WCrCo2B2 (Pmn21, orthorhombic), (120) slab
functional: r2SCAN
surface energy: 3.05 J/m²

Er6RuPd2 (P-62m, hexagonal), (11-20) slab
functional: r2SCAN
surface energy: 1.12 J/m²

SrPb2Cd2S3F4 (C2, monoclinic), (001) slab
functional: r2SCAN
remark: may be polar
surface energy: 1.63 J/m²

Ag15Ge2P15N32 (P1, triclinic), (100) slab
functional: r2SCAN
remark: may be polar
surface energy: 1.36 J/m²

PbGe53 (F-43m, cubic), (311) slab
functional: r2SCAN
remark: may be polar
surface energy: 1.23 J/m²

NdSiC6 (P6/mmm, hexagonal), (0001) slab
functional: r2SCAN+rVV10
surface energy: 0.25 J/m²

CaLaCu4 (Imm2, orthorhombic), (121) slab
functional: r2SCAN
surface energy: 0.91 J/m²

Cu2GeS3 (Imm2), (010) surface
functional: r2SCAN
surface energy: 0.38 J/m²

Re2Se3S (P-1, triclinic), (100) slab
functional: r2SCAN
surface energy: 0.04 J/m²

tetragonal YTaO4 (I41/a, tetragonal), (112) slab
functional: r2SCAN
surface energy: 1.25 J/m²

HfTi2O6 (P-31m, trigonal), (10-12) slab
functional: r2SCAN
surface energy: 1.09 J/m²

Sn4Nb8W5O39 (P4), (110) surface
functional: r2SCAN
remark: may be polar
surface energy: 1.03 J/m²

BiSbO3 (P21/c), (110) surface
functional: r2SCAN
surface energy: 0.18 J/m²

PdGa5Al3O14 (P1), (01-1) surface
functional: r2SCAN
surface energy: 1.14 J/m²

Sc2WRu5B2 (P4/mbm, tetragonal), (311) slab
functional: r2SCAN
surface energy: 2.74 J/m²

Sr32Ge8N31Cl (P1, triclinic), (1-10) slab
functional: r2SCAN
remark: may be polar
surface energy: 0.68 J/m²